Simulation summary

[r2SCAN] SrCo2GeN (Cmcm): magnitude of the Co quadrupole coupling constant = 63.6 MHz, position of the highest-frequency peak in the cobalt NQR spectrum = 13.5 MHz, electric field gradient (EFG) Vzz at germanium nuclei = 4.96 ×10²¹ V/m², (Vxx − Vyy)/Vzz at the Ge site = 0.24, magnitude of the Ge quadrupole coupling constant = 23.5 MHz, position of the highest-frequency peak in the germanium NQR spectrum = 3.90 MHz
[r2SCAN+rVV10] CsRbTlSb (Imm2): magnitude of the Sb quadrupole coupling constant = 7.01 MHz, position of the highest-frequency peak in the antimony NQR spectrum = 1.93 MHz
[r2SCAN+rVV10] C14H12ClN3OS (P-1): magnitude of the S quadrupole coupling constant = 34.1 MHz, position of the highest-frequency peak in the sulfur NQR spectrum = 19.2 MHz, electric field gradient (EFG) Vzz at chlorine nuclei = 34.3 ×10²¹ V/m², (Vxx − Vyy)/Vzz at the Cl site = 0.13, magnitude of the Cl quadrupole coupling constant = 67.8 MHz, position of the highest-frequency peak in the chlorine NQR spectrum = 34.0 MHz
[r2SCAN] LaRhGeO (P4/nmm): magnitude of the O quadrupole coupling constant = 0.365 MHz, position of the highest-frequency peak in the oxygen NQR spectrum = 0.109 MHz
[r2SCAN] SrMnOS (Cmc21): magnitude of the Mn quadrupole coupling constant = 55.5 MHz, position of the highest-frequency peak in the manganese NQR spectrum = 16.2 MHz, electric field gradient (EFG) Vzz at oxygen nuclei = 3.07 ×10²¹ V/m², (Vxx − Vyy)/Vzz at the O site = 0.57, magnitude of the O quadrupole coupling constant = 1.90 MHz, position of the highest-frequency peak in the oxygen NQR spectrum = 0.540 MHz
[r2SCAN] Zr5In3Ga (P63/mcm): magnitude of the Ga quadrupole coupling constant = 16.4 MHz, position of the highest-frequency peak in the gallium NQR spectrum = 8.20 MHz
[r2SCAN+U+rVV10] KTiVCl6 (C2/c): magnitude of the Ti quadrupole coupling constant = 53.6 MHz, position of the highest-frequency peak in the titanium NQR spectrum = 11.5 MHz, electric field gradient (EFG) Vzz at vanadium nuclei = 0.43 ×10²¹ V/m², (Vxx − Vyy)/Vzz at the V site = 0.00, magnitude of the V quadrupole coupling constant = 0.538 MHz, position of the highest-frequency peak in the vanadium NQR spectrum = 0.115 MHz
[r2SCAN] EuNi2Cu3 (P6/mmm): magnitude of the Ni quadrupole coupling constant = 11.3 MHz, position of the highest-frequency peak in the nickel NQR spectrum = 5.66 MHz, electric field gradient (EFG) Vzz at copper nuclei = 4.78 ×10²¹ V/m², (Vxx − Vyy)/Vzz at the Cu site = 0.69, magnitude of the Cu quadrupole coupling constant = 25.4 MHz, position of the highest-frequency peak in the copper NQR spectrum = 13.7 MHz
[r2SCAN] La2Au4Al3Ge (P-4m2): magnitude of the Ge quadrupole coupling constant = 26.8 MHz, position of the highest-frequency peak in the germanium NQR spectrum = 4.47 MHz
[r2SCAN+U] Ba2CuMn(P2O7)2 (P1): magnitude of the Mn quadrupole coupling constant = 60.3 MHz, position of the highest-frequency peak in the manganese NQR spectrum = 18.0 MHz
[r2SCAN+rVV10] RbNiUTe3 (P21/m): magnitude of the Ni quadrupole coupling constant = 26.0 MHz, position of the highest-frequency peak in the nickel NQR spectrum = 14.4 MHz
[r2SCAN] Hf4NiCu (P4/mmm): magnitude of the Cu quadrupole coupling constant = 22.0 MHz, position of the highest-frequency peak in the copper NQR spectrum = 11.0 MHz
[r2SCAN] Ni3N (P6322): magnitude of the N quadrupole coupling constant = 0.218 MHz, position of the highest-frequency peak in the nitrogen NQR spectrum = 0.164 MHz
[r2SCAN] HfTi2As2 (P4/mbm): magnitude of the Ti quadrupole coupling constant = 17.8 MHz, position of the highest-frequency peak in the titanium NQR spectrum = 3.57 MHz, electric field gradient (EFG) Vzz at arsenic nuclei = 4.61 ×10²¹ V/m², (Vxx − Vyy)/Vzz at the As site = 0.72, magnitude of the As quadrupole coupling constant = 34.7 MHz, position of the highest-frequency peak in the arsenic NQR spectrum = 18.8 MHz
[r2SCAN] LaRuIn (C2/m): magnitude of the Ru quadrupole coupling constant = 121 MHz, position of the highest-frequency peak in the ruthenium NQR spectrum = 35.9 MHz, electric field gradient (EFG) Vzz at indium nuclei = 8.28 ×10²¹ V/m², (Vxx − Vyy)/Vzz at the In site = 0.32, magnitude of the In quadrupole coupling constant = 155 MHz, position of the highest-frequency peak in the indium NQR spectrum = 25.5 MHz
[r2SCAN] EuPd2As2 (I4/mmm): magnitude of the As quadrupole coupling constant = 105 MHz, position of the highest-frequency peak in the arsenic NQR spectrum = 52.7 MHz
[r2SCAN+U] Sr2MnSnO6 (P4/mmm): magnitude of the Mn quadrupole coupling constant = 59.3 MHz, position of the highest-frequency peak in the manganese NQR spectrum = 17.8 MHz, electric field gradient (EFG) Vzz at tin nuclei = 11.5 ×10²¹ V/m², (Vxx − Vyy)/Vzz at the Sn site = 0.00
[r2SCAN] Hf3Pd2CuZn3 (P-62m): magnitude of the Pd quadrupole coupling constant = 214 MHz, position of the highest-frequency peak in the palladium NQR spectrum = 64.3 MHz, electric field gradient (EFG) Vzz at copper nuclei = 1.73 ×10²¹ V/m², (Vxx − Vyy)/Vzz at the Cu site = 0.00, magnitude of the Cu quadrupole coupling constant = 9.19 MHz, position of the highest-frequency peak in the copper NQR spectrum = 4.59 MHz
[r2SCAN] La3MgAl (Cmcm): magnitude of the Al quadrupole coupling constant = 0.975 MHz, position of the highest-frequency peak in the aluminum NQR spectrum = 0.283 MHz
[r2SCAN] HfTa2P (Cmcm): magnitude of the Ta quadrupole coupling constant = 1148 MHz, position of the highest-frequency peak in the tantalum NQR spectrum = 226 MHz, electric field gradient (EFG) Vzz at phosphorus nuclei = 1.40 ×10²¹ V/m², (Vxx − Vyy)/Vzz at the P site = 0.52
[r2SCAN] KBC4O8 (Cmcm): magnitude of the B quadrupole coupling constant = 0.484 MHz, position of the highest-frequency peak in the boron NQR spectrum = 0.244 MHz
[r2SCAN+U] ZnMn2GaO6 (P1): magnitude of the Ga quadrupole coupling constant = 17.7 MHz, position of the highest-frequency peak in the gallium NQR spectrum = 8.90 MHz
[r2SCAN] Hf3Ni4Bi2Sb2 (I-42m): magnitude of the Bi quadrupole coupling constant = 247 MHz, position of the highest-frequency peak in the bismuth NQR spectrum = 40.8 MHz, electric field gradient (EFG) Vzz at antimony nuclei = 5.09 ×10²¹ V/m², (Vxx − Vyy)/Vzz at the Sb site = 0.74, magnitude of the Sb quadrupole coupling constant = 66.8 MHz, position of the highest-frequency peak in the antimony NQR spectrum = 18.4 MHz
[r2SCAN+rVV10] Cs2FeCrS4 (Fddd): magnitude of the S quadrupole coupling constant = 4.57 MHz, position of the highest-frequency peak in the sulfur NQR spectrum = 2.56 MHz
[r2SCAN+rVV10] CaCuScTe3 (C2/m): magnitude of the Cu quadrupole coupling constant = 6.31 MHz, position of the highest-frequency peak in the copper NQR spectrum = 3.29 MHz, electric field gradient (EFG) Vzz at scandium nuclei = 1.28 ×10²¹ V/m², (Vxx − Vyy)/Vzz at the Sc site = 0.01, magnitude of the Sc quadrupole coupling constant = 6.79 MHz, position of the highest-frequency peak in the scandium NQR spectrum = 1.45 MHz
[r2SCAN] Sr2Sc2(B2O5)(BO3)2 (P-1): magnitude of the Sc quadrupole coupling constant = 9.16 MHz, position of the highest-frequency peak in the scandium NQR spectrum = 1.84 MHz
[r2SCAN+rVV10] In2SbAs (I-42d): magnitude of the Sb quadrupole coupling constant = 17.5 MHz, position of the highest-frequency peak in the antimony NQR spectrum = 5.25 MHz, electric field gradient (EFG) Vzz at arsenic nuclei = 1.06 ×10²¹ V/m², (Vxx − Vyy)/Vzz at the As site = 0.00, magnitude of the As quadrupole coupling constant = 8.00 MHz, position of the highest-frequency peak in the arsenic NQR spectrum = 4.00 MHz
[r2SCAN] CsK(NO3)2 (C2/c): magnitude of the K quadrupole coupling constant = 1.18 MHz, position of the highest-frequency peak in the potassium NQR spectrum = 0.625 MHz, electric field gradient (EFG) Vzz at nitrogen nuclei = -0.162 ×10²¹ V/m², (Vxx − Vyy)/Vzz at the N site = 0.32, magnitude of the N quadrupole coupling constant = 0.080 MHz, position of the highest-frequency peak in the nitrogen NQR spectrum = 0.067 MHz
[r2SCAN+U+rVV10] Cs2KMnCl6 (I4/mmm): magnitude of the K quadrupole coupling constant = 2.31 MHz, position of the highest-frequency peak in the potassium NQR spectrum = 1.16 MHz, electric field gradient (EFG) Vzz at manganese nuclei = -5.09 ×10²¹ V/m², (Vxx − Vyy)/Vzz at the Mn site = 0.00, magnitude of the Mn quadrupole coupling constant = 40.6 MHz, position of the highest-frequency peak in the manganese NQR spectrum = 12.2 MHz
[r2SCAN] Mo3Zn3N (Fd-3m): magnitude of the N quadrupole coupling constant = 0.115 MHz, position of the highest-frequency peak in the nitrogen NQR spectrum = 0.086 MHz
[r2SCAN] MgHfPd2Ga2 (P-3m1): magnitude of the Hf quadrupole coupling constant = 479 MHz, position of the highest-frequency peak in the hafnium NQR spectrum = 103 MHz, electric field gradient (EFG) Vzz at palladium nuclei = 10.7 ×10²¹ V/m², (Vxx − Vyy)/Vzz at the Pd site = 0.00, magnitude of the Pd quadrupole coupling constant = 170 MHz, position of the highest-frequency peak in the palladium NQR spectrum = 51.1 MHz
[r2SCAN] K2ZnZr2F12·6H2O (P21/c): magnitude of the Zn quadrupole coupling constant = 5.20 MHz, position of the highest-frequency peak in the zinc NQR spectrum = 1.38 MHz, electric field gradient (EFG) Vzz at zirconium nuclei = 5.90 ×10²¹ V/m², (Vxx − Vyy)/Vzz at the Zr site = 0.86, magnitude of the Zr quadrupole coupling constant = 25.1 MHz, position of the highest-frequency peak in the zirconium NQR spectrum = 6.80 MHz